Computed values

crystal  symmetry  method  remark  hole mass (harmonic mean over directions) [m_e]
cubic K2HgTe  Fm-3m, No. 225  LDA  -  0.549
trigonal Cd2Al2Se3Te2  P-3m1, No. 164  rVV10  doubtful: two programs disagree under rVV10  0.675
rhombohedral Na2SrGeBr6  R3, No. 146  GGA-PBEsol  doubtful  3.711
TeAsI  P63mc  TASK  -  0.675